Simulation summary

LiCl (space group F-43m), Zn substituting for Li, 1 in 27 by r2SCAN meta-GGA => lattice parameter along the a axis 5.495 angstrom, ⟨dNN⟩ (dopant site, 4-fold coordination) 2.610 angstrom, relative change in volume per atom 1.549 %